Relaxed structures from a DFT study of interstitial H near the interface of SiO2 on relaxed Si0.75Ge0.25(001)

They can include metastable forms and reference structures, such as a clean host or a free molecule. Learned potentials proposed many of the starting structures, and made any amorphous part.

A periodic cell (Ge24H5O72Si112, charge -1), relaxed in r2SCAN:
213
Lattice="10.9898 0 0 0 10.9898 0 0.0872 0.6446 30.3031" pbc="T T T"
H 2.702 8.363 0.057
O 10.516 5.396 0.219
O 10.89 0.348 0.31
O 5.286 9.115 0.431
O 3.5 10.93 0.394
Ge 6.58 1.202 0.544
Ge 1.691 7.332 0.541
Si 4.662 4.691 0.715
Si 6.544 6.248 0.735
Si 0.948 1.515 0.781
Si 9.838 10.172 0.782
Si 9.468 4.387 0.931
Si 5.757 8.222 1.727
Si 2.715 0.391 1.795
Si 2.847 5.706 1.883
Si 0.082 8.491 1.937
Si 8.183 0.203 2.045
Si 5.569 2.897 1.951
Si 10.835 2.969 2.15
Si 8.154 5.651 2.305
Si 4.189 7.099 3.236
Si 1.513 9.823 3.24
Si 4.122 1.598 3.271
Si 1.432 4.333 3.263
Si 9.659 7.14 3.332
Si 6.925 9.664 3.276
Si 9.524 1.558 3.456
Si 6.886 4.141 3.499
Ge 5.484 0.107 4.607
Si 2.838 8.455 4.642
Ge 0.046 0.144 4.665
Si 2.782 2.965 4.662
Ge 5.469 5.644 4.698
Ge 0.033 5.687 4.67
Si 8.317 8.45 4.732
Si 8.267 2.896 4.881
Ge 6.858 1.479 6.133
Ge 1.419 1.58 6.073
Si 4.104 4.29 6.113
Si 9.665 4.311 6.128
Ge 6.925 7.04 6.084
Ge 1.442 7.089 6.064
Si 4.142 9.78 6.082
Si 9.664 9.788 6.117
Si 5.521 8.434 7.447
Si 2.795 0.168 7.452
Si 0.037 2.941 7.474
Si 5.488 2.918 7.47
Si 2.771 5.673 7.47
Si 8.293 5.663 7.484
Si 0.037 8.43 7.476
Si 8.296 11.135 7.491
Si 4.129 1.558 8.829
Si 9.648 1.563 8.817
Si 1.416 4.29 8.823
Si 6.917 4.265 8.81
Si 4.145 7.064 8.799
Si 9.637 7.061 8.827
Si 1.433 9.784 8.823
Si 6.912 9.77 8.816
Si 2.795 2.947 10.186
Si 8.304 2.928 10.186
Ge 10.992 5.638 10.196
Ge 5.509 5.655 10.17
Si 2.806 8.424 10.191
Si 8.269 8.432 10.181
Ge 0.037 11.161 10.204
Ge 5.529 11.161 10.197
Ge 1.441 1.598 11.619
Ge 6.942 1.582 11.62
Si 4.141 4.288 11.582
Si 9.63 4.262 11.61
Ge 1.428 7.023 11.588
Ge 6.901 7.058 11.59
Si 4.16 9.777 11.585
Si 9.618 9.774 11.56
Si 8.267 5.645 12.946
Si 10.962 8.389 12.892
Si 2.848 11.174 12.948
Si 5.545 3.005 12.965
Si 11.026 2.963 13.016
Si 2.781 5.604 12.988
Si 5.495 8.417 12.982
Si 8.322 11.148 12.977
Si 1.368 9.778 14.137
Si 4.244 1.591 14.295
Si 9.647 1.591 14.34
Si 4.077 7.041 14.316
Si 9.647 6.972 14.286
Si 6.96 9.735 14.294
Si 1.441 4.265 14.436
Si 6.868 4.401 14.375
Si 8.285 3.02 15.65
Si 2.635 8.416 15.56
Si 8.328 8.361 15.648
Ge 0.067 11.131 15.634
Ge 5.665 11.172 15.655
Si 2.83 2.823 15.752
Ge 0.061 5.717 15.809
Ge 5.456 5.809 15.808
Ge 3.741 10.141 16.704
Si 2.003 0.816 16.837
Si 10.105 9.329 16.845
Si 7.083 1.583 17.01
Si 0.871 7.694 16.966
Si 4.18 4.25 17.109
Ge 9.761 4.138 17.194
Si 6.895 7.233 17.16
H 10.781 3.071 17.613
O 8.322 0.932 17.89
O 7.536 6.081 18.103
O 3.198 5.085 18.164
O 6.331 8.378 18.197
H 3.945 9.744 18.153
Si 5.46 2.642 18.309
O 9.703 9.749 18.389
O 1.827 0.666 18.494
O 1.115 7.611 18.595
O 4.301 1.545 18.697
Si 8.763 5.434 18.942
Si 8.819 10.926 19.07
O 2.136 2.974 19.317
Si 2.845 1.543 19.411
Si 2.323 4.549 19.436
O 0.857 5.185 19.427
O 9.754 6.636 19.391
O 6.146 3.099 19.704
Si 0.358 6.706 19.728
Si 6.442 9.043 19.681
O 7.46 10.298 19.688
O 9.734 0.742 20.145
O 8.128 4.71 20.248
O 4.967 9.546 20.154
Si 6.667 4.211 20.749
O 5.598 5.419 20.75
O 3.063 4.81 20.831
O 3.766 7.311 20.841
O 6.943 7.978 20.798
O 3.086 1.114 20.931
O 0.724 7.162 21.19
Si 4.12 8.806 21.345
Si 4.167 5.836 21.383
O 2.816 9.655 21.734
Si 10.238 11.379 21.661
O 9.777 9.868 21.868
O 0.839 0.479 21.964
Si 2.424 11.187 22.087
O 6.779 3.502 22.183
Si 6.656 8.065 22.408
O 5.141 8.637 22.602
O 9.481 1.359 22.694
Si 0.417 7.15 22.829
O 9.673 7.451 22.802
O 4.23 5.715 22.98
O 6.843 6.6 23.037
Si 9.254 8.949 23.087
O 7.633 9.113 23.118
O 11.011 5.549 23.254
H 0.605 8.566 23.28
O 3.069 0.569 23.526
O 2.006 6.913 23.458
Si 6.425 3.138 23.717
O 5.116 2.201 23.809
Si 9.213 2 24.149
Si 3.229 6.236 24.163
O 7.643 2.291 24.328
O 10.074 3.339 24.257
Si 10.137 4.944 24.427
O 6.244 4.52 24.548
Si 7.096 5.907 24.474
O 9.695 9.498 24.535
Si 4.006 1.338 24.603
O 8.636 5.52 24.635
O 2.888 4.954 25.092
O 4.025 7.287 25.126
O 9.61 1.002 25.355
O 3.072 2.361 25.427
O 6.593 6.939 25.634
Si 10.067 10.492 25.7
O 4.695 11.344 25.71
O 10.872 5.228 25.846
O 0.686 10.49 25.935
Si 3.181 3.797 26.143
Si 5.17 7.458 26.24
O 5.213 8.996 26.759
O 4.6 3.961 26.913
Si 4.497 10.421 27.036
O 9.377 9.969 27.087
O 2.122 3.84 27.344
O 2.911 10.241 27.292
Si 1.416 10.804 27.339
Si 10.568 5.101 27.399
O 4.859 6.531 27.541
O 1.284 1.383 27.648
O 9.072 5.626 27.755
O 10.682 3.567 27.964
Si 5.123 5.008 28.018
O 0.663 6.065 28.146
Si 1.153 2.885 28.18
O 6.694 4.656 28.18
O 5.056 11.076 28.44
Si 10.033 9.571 28.503
O 0.61 10.02 28.509
Si 7.936 5.404 28.867
O 10.071 8.004 28.856
Si 0.252 7.004 29.391
O 4.408 4.858 29.472
O 7.372 6.791 29.541
H 7.388 2.39 29.626
O 1.568 2.919 29.744
O 9.22 10.303 29.696
O 8.555 4.464 30.058
Si 5.055 11.209 30.072

A periodic cell (Ge24H5O72Si112, charge -1), relaxed in r2SCAN:
213
Lattice="10.9898 0 0 0 10.9898 0 0.0872 0.6446 30.3031" pbc="T T T"
O 10.589 5.322 0.148
H 2.71 8.369 0.061
O 10.853 0.327 0.378
O 5.292 9.118 0.414
O 3.508 10.935 0.416
Ge 6.6 1.19 0.539
Ge 1.699 7.33 0.528
Si 4.683 4.709 0.701
Si 6.567 6.267 0.719
Si 0.935 1.491 0.78
Si 9.491 4.385 0.884
Si 9.839 10.151 0.924
Si 5.769 8.236 1.716
Si 2.719 0.401 1.808
Si 5.587 2.903 1.929
Si 2.864 5.714 1.877
Si 0.127 8.474 1.989
Si 8.174 0.226 2.106
Si 10.843 2.975 2.135
Si 8.193 5.661 2.268
Si 4.205 7.111 3.228
Si 4.136 1.615 3.266
Si 1.442 4.338 3.252
Si 9.678 7.134 3.346
Si 6.917 9.668 3.294
Si 1.548 9.828 3.266
Si 9.54 1.584 3.474
Si 6.916 4.155 3.469
Ge 5.485 0.119 4.615
Ge 0.062 0.153 4.667
Si 2.795 2.977 4.655
Ge 0.051 5.684 4.677
Ge 5.495 5.653 4.678
Si 2.87 8.46 4.657
Si 8.327 8.453 4.732
Si 8.281 2.922 4.884
Ge 6.874 1.492 6.126
Ge 1.438 1.589 6.07
Si 4.125 4.301 6.097
Si 9.682 4.321 6.137
Ge 6.939 7.044 6.082
Ge 1.46 7.094 6.063
Si 4.16 9.79 6.096
Si 9.678 9.795 6.112
Si 5.542 8.441 7.448
Si 2.808 0.178 7.455
Si 0.054 2.946 7.473
Si 5.502 2.929 7.461
Si 2.794 5.68 7.462
Si 8.309 5.674 7.485
Si 0.053 8.438 7.471
Si 8.312 11.145 7.482
Si 4.147 1.568 8.822
Si 9.665 1.568 8.812
Si 1.437 4.297 8.814
Si 6.931 4.272 8.804
Si 4.163 7.071 8.795
Si 9.655 7.071 8.823
Si 1.447 9.792 8.819
Si 6.933 9.779 8.811
Si 8.32 2.934 10.176
Si 2.812 2.955 10.18
Ge 11.014 5.646 10.185
Ge 5.526 5.662 10.164
Si 2.823 8.432 10.184
Si 8.289 8.442 10.176
Ge 0.052 11.167 10.2
Ge 5.547 11.169 10.188
Ge 1.461 1.603 11.611
Ge 6.96 1.588 11.61
Si 4.157 4.295 11.574
Si 9.65 4.268 11.594
Ge 1.446 7.031 11.58
Ge 6.92 7.066 11.579
Si 4.178 9.784 11.575
Si 9.636 9.781 11.556
Si 8.291 5.653 12.927
Si 10.982 8.396 12.887
Si 2.866 11.178 12.94
Si 0.053 2.968 13.001
Si 5.561 3.009 12.952
Si 2.797 5.612 12.979
Si 5.512 8.423 12.97
Si 8.339 11.155 12.967
Si 1.389 9.783 14.133
Si 4.262 1.596 14.285
Si 9.669 1.594 14.326
Si 6.89 4.409 14.347
Si 4.096 7.047 14.305
Si 9.666 6.976 14.274
Si 6.976 9.741 14.281
Si 1.451 4.272 14.422
Si 8.301 3.026 15.618
Si 2.657 8.42 15.556
Si 8.347 8.368 15.63
Ge 0.088 11.138 15.628
Ge 5.684 11.176 15.646
Si 2.839 2.83 15.732
Ge 0.075 5.722 15.803
Ge 5.487 5.813 15.781
Ge 3.759 10.148 16.698
Si 2.023 0.828 16.832
Si 10.125 9.33 16.83
Si 7.132 1.575 16.985
Si 0.892 7.699 16.961
Si 4.222 4.234 17.063
Si 6.908 7.248 17.14
Ge 9.768 4.132 17.172
H 10.783 3.067 17.603
O 8.402 0.931 17.818
O 7.556 6.107 18.094
H 3.955 9.747 18.148
O 3.302 5.086 18.166
O 6.324 8.389 18.166
Si 5.488 2.62 18.259
O 9.719 9.73 18.372
O 1.854 0.697 18.489
O 1.127 7.607 18.603
O 4.356 1.497 18.654
Si 8.759 5.416 18.924
Si 8.853 10.936 19.034
O 0.907 5.134 19.314
Si 2.917 1.519 19.406
O 2.275 2.98 19.361
Si 2.401 4.557 19.415
O 9.781 6.581 19.412
Si 6.473 9.081 19.639
O 7.45 10.359 19.595
O 6.085 3.167 19.656
Si 0.388 6.63 19.674
O 9.745 0.755 20.109
O 5.01 9.599 20.14
O 8.108 4.713 20.232
Si 6.653 4.207 20.74
O 7.017 8.027 20.743
O 3.038 4.931 20.836
O 3.167 1.068 20.917
O 5.6 5.422 20.862
O 3.845 7.395 20.892
O 0.77 6.956 21.19
Si 4.17 5.909 21.42
Si 4.241 8.884 21.389
Si 10.242 11.26 21.605
O 9.808 9.726 21.683
O 2.9 9.658 21.824
O 0.861 11.452 21.833
O 6.799 3.419 22.124
Si 2.427 11.194 22.072
Si 6.851 8.168 22.374
O 5.325 8.751 22.598
O 9.471 1.244 22.661
Si 0.439 6.755 22.767
O 4.089 5.845 23.025
O 6.945 6.663 22.971
O 7.899 9.133 23.044
O 10.911 5.25 23.12
O 10.23 7.689 23.184
Si 9.567 9.176 23.322
O 2.984 0.629 23.532
O 1.808 7.018 23.605
Si 6.413 3.099 23.66
H 10.652 10.183 23.682
O 5.08 2.197 23.759
Si 9.154 1.824 24.133
Si 3.129 6.344 24.233
O 7.598 2.226 24.284
O 10.017 3.167 24.355
O 6.216 4.526 24.416
Si 10.066 4.77 24.416
Si 7.077 5.914 24.394
Si 3.949 1.393 24.582
O 8.609 5.451 24.557
O 9.253 9.088 25.013
O 3.921 7.417 25.145
O 2.781 5.071 25.152
O 9.448 0.79 25.324
O 3.043 2.479 25.351
O 6.504 6.924 25.543
O 4.592 11.412 25.725
O 10.85 5.182 25.771
Si 9.853 10.298 25.837
O 0.497 10.296 26.042
Si 3.144 3.867 26.143
Si 5.139 7.522 26.208
O 5.186 9.06 26.721
O 4.581 4.057 26.865
Si 4.412 10.454 27.028
Si 10.564 5.119 27.344
O 9.241 10.112 27.348
O 2.824 10.235 27.275
O 2.12 3.818 27.368
Si 1.302 10.755 27.356
O 1.19 1.367 27.531
O 4.85 6.603 27.518
O 9.071 5.651 27.705
O 10.668 3.593 27.932
Si 5.121 5.077 27.989
Si 1.109 2.847 28.137
O 6.689 4.708 28.133
O 0.663 6.109 28.05
O 4.979 11.094 28.436
O 0.565 10.071 28.637
Si 9.988 9.59 28.654
Si 7.941 5.437 28.828
O 10.075 7.997 28.887
Si 0.277 6.996 29.349
O 4.418 4.911 29.447
O 7.379 6.818 29.516
H 7.435 2.373 29.635
O 1.527 2.826 29.699
O 9.175 10.2 29.911
O 8.555 4.489 30.015
Si 5.047 11.214 30.065

A periodic cell (Ge24H5O72Si112, charge -1), relaxed in r2SCAN:
213
Lattice="10.9898 0 0 0 10.9898 0 0.0872 0.6446 30.3031" pbc="T T T"
H 2.745 8.319 0.023
O 10.667 5.208 0.123
O 10.923 0.376 0.292
O 5.294 9.115 0.409
O 3.515 10.941 0.365
Ge 6.606 1.19 0.52
Ge 1.735 7.295 0.524
Si 4.696 4.685 0.694
Si 6.573 6.251 0.707
Si 0.963 1.542 0.821
Si 9.876 10.188 0.757
Si 9.518 4.351 0.885
Si 5.773 8.222 1.705
Si 2.745 0.395 1.78
Si 5.606 2.893 1.929
Si 2.883 5.685 1.88
Si 0.121 8.489 1.902
Si 8.21 0.195 2.029
Si 10.827 2.955 2.196
Si 8.216 5.658 2.245
Si 4.217 7.094 3.224
Si 1.546 9.819 3.221
Si 4.154 1.6 3.256
Si 1.452 4.327 3.265
Si 9.696 7.146 3.309
Si 6.946 9.658 3.259
Si 9.526 1.536 3.478
Si 6.94 4.15 3.458
Ge 5.511 0.107 4.598
Si 2.866 8.452 4.633
Ge 0.073 0.129 4.661
Si 2.808 2.959 4.655
Ge 5.513 5.641 4.674
Ge 0.06 5.694 4.665
Si 8.343 8.446 4.715
Si 8.281 2.899 4.881
Ge 6.873 1.482 6.133
Ge 1.445 1.575 6.067
Si 4.138 4.29 6.095
Si 9.689 4.312 6.122
Ge 6.953 7.038 6.076
Ge 1.466 7.094 6.062
Si 4.167 9.78 6.074
Si 9.686 9.781 6.112
Si 5.546 8.433 7.441
Si 2.818 0.166 7.452
Si 0.061 2.941 7.468
Si 5.505 2.919 7.471
Si 2.802 5.673 7.458
Si 8.317 5.663 7.483
Si 0.058 8.429 7.478
Si 8.319 11.136 7.484
Si 4.147 1.56 8.831
Si 9.671 1.564 8.815
Si 1.444 4.292 8.816
Si 6.936 4.266 8.81
Si 4.167 7.065 8.798
Si 9.659 7.061 8.831
Si 1.452 9.786 8.825
Si 6.935 9.772 8.813
Si 2.813 2.949 10.19
Si 8.325 2.929 10.186
Ge 0.032 5.64 10.195
Ge 5.528 5.656 10.173
Si 2.824 8.423 10.194
Si 8.291 8.435 10.185
Ge 0.056 11.164 10.209
Ge 5.55 11.16 10.198
Ge 1.459 1.601 11.627
Ge 6.962 1.583 11.622
Si 4.155 4.293 11.589
Si 9.656 4.265 11.606
Ge 1.443 7.028 11.601
Ge 6.919 7.062 11.593
Si 4.176 9.777 11.587
Si 9.637 9.778 11.572
Si 8.299 5.654 12.94
Si 10.979 8.396 12.916
Si 0.053 2.968 13.024
Si 5.561 3.003 12.965
Si 2.796 5.609 13.003
Si 5.507 8.417 12.988
Si 2.862 11.171 12.956
Si 8.338 11.15 12.989
Si 1.388 9.783 14.169
Si 4.257 1.59 14.297
Si 4.092 7.046 14.335
Si 9.653 6.984 14.311
Si 6.968 9.735 14.304
Si 9.669 1.594 14.351
Si 6.9 4.405 14.352
Si 1.45 4.273 14.453
Si 8.296 3.025 15.642
Si 2.658 8.426 15.601
Si 8.319 8.366 15.68
Ge 0.083 11.14 15.665
Ge 5.664 11.163 15.664
Si 2.842 2.817 15.753
Ge 0.069 5.733 15.839
Ge 5.512 5.811 15.786
Ge 3.759 10.142 16.767
Si 2.019 0.82 16.879
Si 10.091 9.348 16.873
Si 7.093 1.581 16.993
Si 0.874 7.727 17
Si 4.227 4.257 17.058
Ge 9.746 4.148 17.204
Si 6.866 7.26 17.21
H 10.753 3.075 17.636
O 8.336 0.954 17.887
O 3.293 5.218 18.06
O 7.535 6.119 18.151
O 6.236 8.367 18.23
H 3.968 9.76 18.223
Si 5.47 2.628 18.286
O 9.664 9.753 18.413
O 1.85 0.703 18.542
O 1.093 7.661 18.65
O 4.358 1.504 18.73
O 2.273 3.063 19.045
Si 8.743 5.431 18.97
Si 8.739 10.915 19.075
O 0.889 5.167 19.231
Si 2.397 4.622 19.282
Si 2.883 1.624 19.401
O 9.766 6.598 19.469
O 7.352 10.324 19.628
O 6.179 3.119 19.653
Si 0.379 6.634 19.682
Si 6.326 9.058 19.73
O 9.609 0.69 20.22
O 8.124 4.718 20.291
O 4.918 9.538 20.298
O 3.035 4.876 20.724
Si 6.666 4.175 20.759
O 3.9 7.356 20.772
O 7.046 8.019 20.773
O 5.582 5.349 20.862
O 2.995 1.489 20.989
O 0.796 6.842 21.221
Si 4.135 5.889 21.339
O 2.761 9.949 21.413
Si 3.993 8.811 21.628
Si 10.213 11.325 21.687
O 0.768 0.697 21.946
O 10.068 9.723 21.86
Si 2.368 11.369 22.002
O 6.807 3.385 22.154
Si 6.769 8.12 22.376
O 5.379 8.851 22.639
O 9.31 1.075 22.811
Si 0.392 6.543 22.757
H 3.23 8.295 22.813
O 3.984 5.794 22.946
O 6.868 6.604 22.957
O 10.831 5.048 23.082
O 10.078 7.42 23.068
Si 9.515 8.908 23.132
O 7.918 8.962 23.149
O 2.951 0.59 23.512
O 4.957 2.228 23.731
Si 6.312 3.086 23.66
O 1.628 6.823 23.75
Si 8.979 1.773 24.227
Si 3.092 6.29 24.197
O 7.436 2.176 24.355
O 9.888 3.079 24.408
O 6.134 4.508 24.423
Si 9.989 4.675 24.419
Si 7.018 5.871 24.379
O 8.553 5.401 24.55
O 10.062 9.486 24.515
Si 3.901 1.345 24.576
O 2.856 4.969 25.11
O 3.888 7.338 25.145
O 9.259 0.794 25.474
O 3.008 2.371 25.453
O 6.499 6.903 25.531
O 10.809 5.112 25.745
O 4.631 11.36 25.672
Si 10.077 10.442 25.774
O 0.647 10.764 26.043
Si 3.176 3.81 26.153
Si 5.112 7.468 26.189
O 5.201 9.007 26.701
O 4.622 3.97 26.874
Si 4.479 10.428 27
O 9.434 9.72 27.083
Si 10.573 5.093 27.33
O 2.898 10.228 27.288
O 2.17 3.88 27.401
Si 1.439 10.864 27.439
O 4.847 6.54 27.5
O 9.083 5.622 27.702
O 1.421 1.41 27.885
O 10.728 3.584 27.954
Si 5.137 5.021 27.982
O 0.658 6.127 27.995
O 6.71 4.674 28.13
Si 1.206 2.949 28.269
O 5.058 11.071 28.405
Si 10.064 9.487 28.546
O 0.628 9.978 28.53
Si 7.953 5.41 28.829
O 10.09 7.952 29.008
O 4.438 4.868 29.444
Si 0.323 6.934 29.362
O 7.386 6.795 29.501
H 7.419 2.381 29.606
O 9.248 10.317 29.67
O 1.555 3.066 29.841
O 8.572 4.468 30.017
Si 5.067 11.206 30.041

A periodic cell (Ge24H5O72Si112, charge +1), relaxed in HSE06:
213
Lattice="10.9898 0 0 0 10.9898 0 0.0872 0.6446 30.3031" pbc="T T T"
O 10.605 5.278 0.144
H 2.719 8.353 0.052
O 10.906 0.354 0.33
O 5.298 9.118 0.436
O 3.518 10.942 0.409
Ge 6.61 1.213 0.553
Ge 1.719 7.328 0.574
Si 4.703 4.746 0.731
Si 0.956 1.518 0.822
Si 6.585 6.285 0.758
Si 9.861 10.187 0.834
Si 9.493 4.376 0.907
Si 5.771 8.244 1.749
Si 2.735 0.403 1.814
Si 5.587 2.917 1.937
Si 2.876 5.713 1.912
Si 0.109 8.499 1.962
Si 8.199 0.22 2.074
Si 10.835 2.973 2.172
Si 8.21 5.665 2.287
Si 4.208 7.12 3.249
Si 4.142 1.624 3.271
Si 1.444 4.339 3.272
Si 9.685 7.154 3.347
Si 6.938 9.679 3.292
Si 1.541 9.835 3.255
Si 9.533 1.569 3.484
Si 6.919 4.159 3.476
Ge 5.497 0.128 4.61
Ge 0.063 0.151 4.673
Si 2.797 2.977 4.665
Ge 0.053 5.697 4.68
Ge 5.499 5.656 4.687
Si 2.86 8.469 4.656
Si 8.332 8.461 4.738
Si 8.275 2.917 4.888
Ge 6.869 1.494 6.137
Ge 1.437 1.589 6.075
Si 4.125 4.304 6.104
Si 9.679 4.324 6.131
Ge 6.941 7.049 6.086
Ge 1.46 7.102 6.071
Si 4.159 9.797 6.087
Si 9.679 9.797 6.121
Si 5.535 8.444 7.443
Si 2.808 0.178 7.454
Si 5.496 2.931 7.468
Si 0.048 2.95 7.47
Si 2.791 5.682 7.465
Si 8.307 5.672 7.484
Si 0.049 8.439 7.478
Si 8.31 11.145 7.487
Si 4.139 1.57 8.823
Si 9.66 1.574 8.811
Si 1.431 4.297 8.813
Si 6.928 4.274 8.803
Si 4.157 7.075 8.793
Si 9.648 7.071 8.823
Si 1.446 9.793 8.819
Si 6.926 9.778 8.809
Si 8.313 2.936 10.175
Si 2.802 2.953 10.177
Ge 11.004 5.644 10.183
Ge 5.518 5.662 10.16
Si 2.816 8.431 10.184
Si 8.279 8.438 10.173
Ge 0.047 11.168 10.195
Ge 5.538 11.166 10.184
Si 9.627 9.78 11.546
Ge 1.452 1.602 11.611
Ge 6.949 1.588 11.604
Si 4.146 4.295 11.568
Si 9.638 4.269 11.596
Ge 1.434 7.029 11.576
Ge 6.909 7.063 11.581
Si 4.17 9.781 11.573
Si 5.545 3.006 12.944
Si 8.274 5.647 12.933
Si 10.966 8.394 12.878
Si 2.857 11.171 12.938
Si 0.041 2.969 12.997
Si 2.785 5.607 12.971
Si 5.499 8.42 12.969
Si 8.329 11.152 12.955
Si 1.375 9.774 14.124
Si 4.25 1.593 14.278
Si 9.652 1.592 14.311
Si 6.871 4.394 14.349
Si 4.076 7.045 14.297
Si 9.645 6.984 14.27
Si 6.969 9.74 14.27
Si 1.44 4.27 14.413
Si 8.281 3.004 15.62
Si 2.635 8.411 15.55
Si 8.333 8.378 15.636
Ge 0.073 11.136 15.604
Ge 5.676 11.171 15.634
Si 2.823 2.82 15.72
Ge 0.057 5.725 15.784
Ge 5.457 5.802 15.778
Ge 3.743 10.146 16.676
Si 2.005 0.817 16.807
Si 10.121 9.341 16.825
Si 7.096 1.573 16.995
Si 0.868 7.693 16.951
Ge 9.745 4.139 17.149
Si 4.186 4.224 17.061
Si 6.88 7.243 17.118
H 10.742 3.078 17.636
O 8.293 0.945 17.958
O 7.529 6.146 18.123
H 3.925 9.754 18.138
O 3.23 5.024 18.181
O 6.277 8.383 18.18
Si 5.453 2.622 18.252
O 9.737 9.772 18.382
O 1.826 0.666 18.475
O 1.09 7.573 18.609
O 4.316 1.504 18.655
Si 8.727 5.406 18.907
Si 8.839 10.917 19.072
O 0.831 5.092 19.333
Si 2.879 1.487 19.384
O 2.191 2.925 19.437
Si 2.316 4.497 19.402
O 9.732 6.567 19.473
Si 6.46 9.036 19.632
O 6.066 3.089 19.686
Si 0.345 6.598 19.658
O 7.52 10.226 19.731
O 9.711 0.689 20.223
O 8.06 4.704 20.221
O 5.039 9.592 20.245
Si 6.625 4.164 20.722
O 2.938 4.904 20.832
O 5.533 5.362 20.823
O 6.891 7.916 20.751
O 3.16 0.996 20.893
O 3.81 7.35 20.887
O 0.751 6.944 21.186
Si 4.122 8.845 21.317
Si 4.107 5.824 21.376
Si 10.28 11.322 21.694
O 0.879 0.497 21.945
O 2.879 9.64 21.898
O 9.986 9.752 21.907
Si 2.453 11.221 22.108
O 6.79 3.457 22.156
Si 6.815 7.921 22.338
Si 0.477 6.68 22.748
O 5.238 8.61 22.671
O 9.5 1.164 22.825
O 4.044 5.79 22.985
O 6.833 6.477 22.974
O 7.842 8.876 23.065
O 10.99 5.194 23.155
O 10.187 7.542 23.186
Si 9.459 8.952 23.184
H 4.819 8.335 23.537
O 3.021 0.625 23.561
O 1.819 7.033 23.604
O 5.069 2.196 23.738
Si 6.406 3.076 23.669
Si 9.134 1.865 24.231
Si 3.151 6.348 24.212
O 7.564 2.164 24.285
O 9.973 3.212 24.348
O 6.256 4.458 24.52
Si 10.099 4.793 24.452
O 8.651 5.512 24.531
Si 7.091 5.836 24.454
Si 3.954 1.433 24.617
O 9.732 9.595 24.591
O 4.088 7.515 24.908
O 3.053 2.56 25.325
O 2.87 5.183 25.253
O 9.465 0.978 25.525
O 6.564 6.958 25.509
O 10.859 5.198 25.802
Si 10.048 10.512 25.843
O 4.612 11.465 25.753
O 0.663 10.561 26.002
Si 3.178 3.905 26.194
Si 5.185 7.551 26.165
O 5.238 9.09 26.64
O 4.613 4.034 26.91
Si 4.482 10.483 27.057
O 9.375 9.882 27.165
O 2.906 10.22 27.288
O 2.141 3.871 27.392
Si 10.586 5.127 27.391
O 4.793 6.593 27.385
Si 1.427 10.826 27.406
O 1.358 1.412 27.68
O 9.093 5.657 27.724
O 10.71 3.592 27.941
Si 5.138 5.11 27.995
O 6.711 4.794 28.092
O 0.685 6.125 28.063
Si 1.169 2.909 28.226
O 5.054 11.082 28.453
Si 10.049 9.543 28.596
O 0.614 10.035 28.55
Si 7.957 5.472 28.858
O 10.107 7.984 28.936
O 4.449 5.016 29.445
Si 0.315 6.979 29.398
O 7.381 6.845 29.535
H 7.407 2.385 29.616
O 1.555 2.945 29.78
O 9.234 10.3 29.753
O 8.547 4.503 30.026
Si 5.073 11.22 30.105
